Simulation summary

| Compound | Symmetry | System | Method | Result |
|---|---|---|---|---|
| Mg2HgZn2Te5 | Cm | neutral Va_Te center (site 4 of 5), 30-atom supercell, referenced to the pure elements | PBE | E_form 2.77 eV |
| (11-20)-oriented Mg2Sn2As3 surface | R3m | slab thickness = 8.1 Å | LDA | VBM depth below vacuum 4.71 eV |